SevenNet-0 (machine-learned potential) run on MnFePtNi5 (space group Immm, no. 71), +1% uniaxial strain along [001] finished: energy difference ΔE with respect to the unstrained lattice = 0.381 meV atom⁻¹, applied uniaxial stress (σ > 0 for tension) = 1.083 GPa
PBE run on ZrWMo2N4 (space group P-3m1, no. 164), -1.5% biaxial strain in the (11-20) plane finished: energy difference ΔE with respect to the unstrained lattice = 10.54 meV atom⁻¹, half-trace of the in-plane stress tensor (compression negative) = -10.34 GPa
PBEsol run on monoclinic ZrO2 (space group P21/c), +3% biaxial strain in the (001) plane finished: energy difference ΔE with respect to the unstrained lattice = 24.33 meV atom⁻¹, half-trace of the in-plane stress tensor (compression negative) = 10.86 GPa
Stillinger-Weber (force field) run on Hg2SSe (space group P3m1, no. 156), +1.2% biaxial strain in the (0001) plane finished: energy difference ΔE with respect to the unstrained lattice = 2.397 meV atom⁻¹, half-trace of the in-plane stress tensor (compression negative) = 1.174 GPa
PBE+D3(BJ) run on S (space group P3121), +2.4% biaxial strain in the (11-20) plane finished: energy difference ΔE with respect to the unstrained lattice = 5.687 meV atom⁻¹, half-trace of the in-plane stress tensor (compression negative) = 1.621 GPa
PET-MAD-S 1.6 (machine-learned potential) run on Ba2SnPbO6 (space group P4/mmm, no. 123), -1% biaxial strain in the (100) plane finished: energy difference ΔE with respect to the unstrained lattice = 2.859 meV atom⁻¹, half-trace of the in-plane stress tensor (compression negative) = -3.116 GPa
rigid-ion Morse (force field) run on Zn2SnGeO6 (space group R3, no. 146), -1.6% biaxial strain in the (0001) plane finished: energy difference ΔE with respect to the unstrained lattice = 6.731 meV atom⁻¹, half-trace of the in-plane stress tensor (compression negative) = -6.717 GPa
GFN1-xTB (tight binding) run on ZrTiS2Se2, sheet, +0.5% uniaxial strain in its plane, at right angles to a shortest lattice vector finished: energy difference ΔE with respect to the unstrained lattice = 0.133 meV atom⁻¹, σ2D (uniaxial, tensile positive) = 0.223 N/m